Simulation summary

Q: What does RPBE on rescaled r2SCAN geometries give for the interstitial-substitutional N-P pair (P on the Mo site) in Mo in Im-3m (108-site cell, d_pair = 3.52 Å, 2 host neighbors in common, CN(N–Mo) = 6) (remark: not checked against measurements; the interaction reaches far, so further shells and periodic images may matter)?
A: The binding energy (positive if they attract) is 0.125 eV.

Task: estimate the ωB97M-V/SMD//B3LYP-D4 result for the first intermediate in the aqueous cleavage of the Si-O bond of Si(NH2)2(OH)-OSiH3 (a cluster model of silicon oxynitride) by HF with H3PO4 (3 further explicit waters, etchant at 1 mol/L, its parts already together, associative path; at this point: adduct).
Answer: Si-O Wiberg bond order (bond to the leaving group) 0.71, intrinsic atomic orbital charge on the central Si 1.87 e, intrinsic atomic orbital charge on the leaving O -1.01 e and Si-F Wiberg bond order (new bond) 0.49

Task: estimate the ωB97M-V//ωB97X-D3(BJ) result for the gas-phase dissociative electron attachment e⁻ + PdH(hfac) → Pd(hfac)⁻ + H (hfac: hexafluoroacetylacetonato) (remark: not checked against measurements).
Answer: thermochemical threshold energy at 0 K 0.27 eV

Task: estimate the rev-vdW-DF2 result for a 6-atom Ru cluster on hydroxylated monoclinic HfO2(-111), with 2.3 terminal OH and 2.3 bridging OH per nm² (lowest form found, unreacted with the surface) (remark: the same calculation in r2SCAN+rVV10 missed its lab check; the intact adatom is only metastable; rests on an intact structure that is metastable against reacting with the surface).
Answer: binding energy per atom against isolated adatoms (positive if bound) 1.89 eV and energy to detach one atom as an isolated adatom 3.06 eV

Task: estimate the r2SCAN result for O vacancy in the vicinity of the a-Al2O3/a-ZrO2 interface (0.1 Å from interface 1 on the amorphous Al2O3 side) (remark: one site in one model; the glass itself may hold the carrier; includes a wider rearrangement of the stack; a lower structure may be missing; the same calculation in HSE06 missed its lab check).
Answer: transition level above valence band of amorphous ZrO2 (+2/0) 3.32 eV

Q: What does r2SCAN+rVV10 give for a freestanding (0001)-oriented film of wurtzite AlN (P63mc, 7 cation layers thick) (2 × 2, OH⁻ and H⁺ adsorbed on the positive and negative faces respectively, 3 of each per cell, 1 In for Al per 33 Å² cell in the outermost cation layer on the positive side) (remark: not checked against measurements)?
A: The mean change on doping in the bond vectors of cation layer 1 (counted from the polarization's positive face) is 0.16 Å, the mean change on doping in the bond vectors of cation layer 2 (counted from the polarization's positive face) is 0.02 Å, the mean change on doping in the bond vectors of cation layer 3 (counted from the polarization's positive face) is 0.00 Å, the mean change on doping in the bond vectors of cation layer 4 (counted from the polarization's positive face) is 0.00 Å, the mean change on doping in the bond vectors of cation layer 5 (counted from the polarization's positive face) is 0.00 Å and the mean change on doping in the bond vectors of cation layer 6 (counted from the polarization's positive face) is 0.00 Å.

Q: What does r2SCAN give for an O atom (bonded to 3 In and 1 Ga; 3.36 Å from the defect) at an O vacancy (charge 0; the missing O was bonded to 1 In and 2 Ga; nearest metals In at 1.8 Å, Ga at 1.8 Å, Ga at 3.0 Å, Ga at 3.1 Å and Ga at 3.5 Å) in amorphous ternary oxide containing indium and gallium in a mole ratio of 1 to 5 (remark: such values missed their lab check; a learned potential made the glass; the sign means little, as η is near 1)?
A: The quadrupole coupling C_Q of ¹⁷O is -2.24 MHz and the field-gradient asymmetry η is 0.97.

Q: What does r2SCAN give for the recoil ejection of GeO from the surface of clean Ge(100)-p(2×2) buckled-dimer surface after addition of 1.6 O atoms per nm² (whole-group outward normal kick of GeO (shared ligands counted), surface bonds 3 Ge-Ge + 1 Ge-O + 1 O-Ge, Ge depth 0.82 Å below the highest atom, 1.28 nm² cell at 0 K)?
A: The mean length of its Ge-Ge bonds to the surface (before the kick) is 2.61 Å, the length of its Ge-O bond to the surface (before the kick) is 1.98 Å, the length of its O-Ge bond to the surface (before the kick) is 1.82 Å, the Ge-O bond length within the group (before the kick) is 1.82 Å, the total Bader charge of the group (before the kick) is -0.24 e and the mean Bader charge of the O bonded to it (before the kick) is -1.23 e.

Task: estimate the rev-vdW-DF2 result for the reaction Al(MeCp)* → Al* + (MeCp)* on Al-terminated D023-ZrAl3(110) (remark: this method missed its lab check; DFT didn't follow the whole path).
Answer: activation barrier from the adsorbed reactant 0.64 eV and energy of the transition state relative to the gas-phase reactant -1.27 eV

Task: estimate the r2SCAN+rVV10 result for a w-GaN(0001) capacitor with RuO2-terminated SrRuO3(001) electrodes under short-circuit boundary conditions (8 cation planes thick, cubic perovskite SrRuO3 strained to fit the film, single domain, planes counted from the interface that the polarization points away from) (remark: not checked against measurements; an electrode reconstructed; an interface reacted).
Answer: density of states at the Fermi level in cation plane 1 0.047 per eV per cation, density of states at the Fermi level in cation plane 2 0.0066 per eV per cation, density of states at the Fermi level in cation plane 3 0.0012 per eV per cation, density of states at the Fermi level in cation plane 4 0.00025 per eV per cation, density of states at the Fermi level in cation plane 5 0.00017 per eV per cation and density of states at the Fermi level in cation plane 6 0.00075 per eV per cation

Q: What does PBE0-D3(BJ)/SMD//B3LYP-D4 give for acid hydrolysis of the Si–N bond in the silicon nitride cluster model Si(OH)3-NHSiH3 by H3O⁺ in aqueous solution (explicit solvation by 6 further H2O, 1 mol dm⁻³ etchant, by an associative mechanism) (remark: this method missed its lab check; the change with temperature is unreliable; ωB97M-V's Si-N barriers are far below those from measured etch rates)?
A: The log10 of the Eyring rate per bond in s⁻¹ (80 °C, 1 mol/L of etchant) is 5.1 and the log10 of the Eyring rate per bond in s⁻¹ (160 °C, 1 mol/L of etchant) is 4.6.

Task: estimate the HSE06 result for N on O's site next to Sc on Zr's site in monoclinic ZrO2 in P21/c (in its lowest form at each charge) (remark: the pair may not be bound; the supercell may bias an open shell's anisotropy; its two charges lie on unlike sites or axes; not checked against measurements).
Answer: transition level above the valence band top at a hydrostatic volume change of -1.5% (+1/-2) 2.196 eV, transition level above the valence band top at a hydrostatic volume change of +1.5% (+1/-2) 2.178 eV, transition level above the valence band top at -2% biaxial strain in the (001) plane (+1/-2) 2.296 eV, transition level above the valence band top at +2% biaxial strain in the (001) plane (+1/-2) 2.143 eV, transition level above the valence band top at -1% strain under uniaxial stress along [100] (+1/-2) 2.206 eV and transition level above the valence band top at +1% strain under uniaxial stress along [100] (+1/-2) 2.159 eV

Q: What does r2SCAN give for an In atom (bonded to 4 O; 3.51 Å from the defect) at interstitial H (charge -1; as a hydroxyl; nearest metals Zn at 2.4 Å, Ga at 2.5 Å, Ga at 2.5 Å, Ga at 2.6 Å and Zn at 3.3 Å) in amorphous oxide with a metal composition of In:Ga:Zn = 2:1:3 (remark: such values missed their lab check, which had only other elements; a learned potential made the glass; metals trap two of the electrons, and in HSE06 such forms are almost never as stable as charge +1; includes a lasting rearrangement of the glass; the sign means little, as η is near 1)?
A: The quadrupole coupling C_Q of ¹¹⁵In is 309 MHz and the field-gradient asymmetry η is 0.97.

Q: What does HSE06 ΔSCF on r2SCAN geometries give for Al on Si's site next to interstitial H in 4H-SiC in P63mc (4H polytype, charge 0, on the Si site with 4 C at 1.88 to 1.89 Å, atom: Al with 1 H at 1.71 Å and 3 C at 1.90 to 1.94 Å, part of the defect) (remark: such values missed their lab check, which had only other elements)?
A: The core-level Al 2p binding-energy shift (relative to Al on Si's site at charge -1) is 1.30 eV.

Task: estimate the LAK on r2SCAN geometries result for an O atom (bonded to 3 In and 1 Zn; 2.78 Å from the defect) at an O vacancy (charge +2; the missing O was bonded to 2 In and 1 Zn; nearest metals Zn at 1.7 Å, In at 2.5 Å, In at 2.6 Å, In at 3.4 Å and In at 3.5 Å) in amorphous In-Ga-Zn oxide (In:Ga:Zn = 10:1:1) (remark: such values missed their lab check; a learned potential made the glass).
Answer: quadrupole coupling C_Q of ¹⁷O -2.82 MHz

Task: estimate the PBEsol on r2SCAN+rVV10 geometries result for CaTiO3 perovskite, 4 Ca replaced by K and 4 Ti replaced by Ta, 8 formula units (single SQS, zero stress, space group P1, pseudocubic axes with a ≤ b ≤ c) (remark: not checked against measurements).
Answer: mean Born effective charge of Ca along a 2.49 e, mean Born effective charge of Ca along b 2.58 e, mean Born effective charge of Ca along c 2.43 e, mean Born effective charge of K along a 1.17 e, mean Born effective charge of K along b 1.12 e and mean Born effective charge of K along c 1.20 e

Q: What does HSE06 on r2SCAN+rVV10 geometries give for Ti-doped antipolar orthorhombic Pbca Hf0.5Zr0.5O2 with 12.5% of the cation sites occupied by Ti (lattice-matched to the polar phase's (001) plane under 0% biaxial strain, own minimum-energy orientation, cation disorder from a single Hf14Zr14Ti4O64 SQS) (remark: not checked against measurements)?
A: The calculated band gap (counting any defect levels) is 4.6 eV.

Task: estimate the DD-PBE0 result for one Cl atom replacing one O atom in amorphous In-Ga-Zn oxide (In:Ga:Zn atomic ratio 1:1:2) (site: O, original neighbors: Zn 1.94 Å, Zn 2.00 Å, In 2.12 Å, Ga 2.14 Å, Fermi level: CBM, reference states: ½Cl2 and ½O2) (remark: a learned potential made the glass; not checked against measurements; one site in one model; includes a lasting rearrangement of the glass).
Answer: formation energy (charge +1) 1.93 eV

Q: What does r2SCAN on HSE06 geometries give for Sc on Mg's site next to Ti on Mg's site in MgO in Fm-3m (charge 0, spin 3/2, about C2v symmetry)?
A: The net spin on all the Mg atoms is 0.12 electrons, the net spin on all the O atoms is 0.46 electrons, the net spin on all the Sc atoms is 0.49 electrons and the net spin on all the Ti atoms is 1.93 electrons.

Task: estimate the LAK ΔSCF on r2SCAN geometries result for an O atom (bonded to 1 Hf at 2.10 Å and 3 Mo at 2.11 to 2.29 Å; 2.2 Å from the defect's centre; 1.5 Å into the monoclinic HfO2(010) from the electrode's outer plane) at an O vacancy (1.7 Å into the monoclinic HfO2(010) from the electrode's outer plane) in a stack of metal-insulator-metal stack (monoclinic HfO2(010), Mo(110) electrodes, O excess of 5.6 atoms/nm²) (remark: atoms' shifts narrowly missed their lab check; one small model of the interface).
Answer: core-level O 1s binding-energy shift (relative to the same atom without the defect) 0.20 eV

Task: estimate the DD-r2SCAN result for a substitutional N atom adjacent to a substitutional Au atom (N_Si–Au_Si) in Si-I (global-minimum configuration found for each charge state).
Answer: relaxation volume (charge +1, Fermi level at the valence band top) -18.2 Å³, relaxation volume (charge +1, Fermi level at the conduction band bottom) -20.9 Å³, slope of the formation energy with tensile biaxial strain in the (001) plane (charge +1, Fermi level at the valence band top, minimum over orientations) 92 meV/%, slope of the formation energy with tensile biaxial strain in the (001) plane (charge +1, Fermi level at the valence band top, maximum over orientations) 167 meV/%, slope of the formation energy with tensile strain under uniaxial stress along [110] (charge +1, Fermi level at the valence band top, minimum over orientations) -4 meV/% and slope of the formation energy with tensile strain under uniaxial stress along [110] (charge +1, Fermi level at the valence band top, maximum over orientations) 160 meV/%

Task: estimate the optB88-vdW on rev-vdW-DF2 geometries result for an ordered monolayer of the aminosilane C16H37NSi (O-H* + R-SiMe2(NMe2) → O-SiMe2R* + HNMe2, R = dodecyl) on hydroxylated rutile SnO2(110), with 4.7 terminal OH and 4.7 bridging OH per nm² (remark: this kind of calculation missed its lab check; sensitive to the slab's thickness).
Answer: packing density with the lowest energy per molecule (out of 2.33 and 3.11) 2.33 molecules/nm²

Task: estimate the rev-vdW-DF2 on r2SCAN+rVV10 geometries result for the reaction Al-O + H2O → Al-OH + H-O of one molecule with one Al-O bond in amorphous LaAlO3 (at the bond with the lowest transition state found) (remark: barely checked against measurements; a learned potential made the glass; probably about 0.2 eV too low, to judge by coupled cluster on molecules; the search is unsure in glasses with a metal; the molecule may have easier ways to react; the attacked bond doesn't fully break; includes the molecule's move from another atom, where it may react more easily).
Answer: activation barrier (from the molecule's lowest state beside the bond) 0.04 eV

Task: estimate the HSE06 on r2SCAN geometries result for a Zn atom (neighbours O at 1.94, 1.95, 1.98 and 2.35 Å; nearest metal Ga at 2.87 Å; 1.92 Å from the defect) at an O vacancy with one H 3.1 Å away (charge 0; as H on metal; the missing O was bonded to 1 In, 1 Ga and 2 Zn; the metals nearest to the vacant site are Zn at 1.9 Å, In at 2.2 Å, In at 2.4 Å, Ga at 2.7 Å and Ga at 3.4 Å) in amorphous oxide with a metal composition of In:Ga:Zn = 4:2:3 (remark: a learned potential made the glass; it may ionize in a larger cell; this form is never the stable one in HSE06).
Answer: net s spin on the atom (in its PAW sphere) 0.018 electrons, net p spin on the atom (in its PAW sphere) 0.014 electrons and net d spin on the atom (in its PAW sphere) 0.005 electrons